Computed values

crystal; space group; method; remark; formation energy from the elements [eV/atom]; experiment
NaLiMn2O4; P2; GGA-PBE; doubtful: it includes the strain energy of another functional's geometry; -1.84; -
HfZr3Se8; Pmmm; GGA-PBEsol; doubtful: it includes the strain energy of another functional's geometry; -1.00; -
hexagonal Cu4AlSi; P-6m2; GGA-PBEsol; -; -0.06; -
orthorhombic Na2GeO3; Cmc21; GGA-PBEsol; -; -1.85; -
VO2; P21/c; GGA-PBE; -; -2.27; formation enthalpy -716.1 kJ/mol (298 K)
monoclinic Y3Sc2BN6; P2/m; DFT-LDA; doubtful: it includes the strain energy of another functional's geometry; -1.43; -
monoclinic MgZn2O3; P2/m; r²SCAN+rVV10; doubtful: it includes the strain energy of another functional's geometry; -2.05; -
defect chalcopyrite HgGa2Se4; I-4; PBE+D3(BJ); -; -0.50; -